According to DFT (r2SCAN), Sc2Zr3N4 (C2/m) has a net spin moment of 0.00 μB per atom.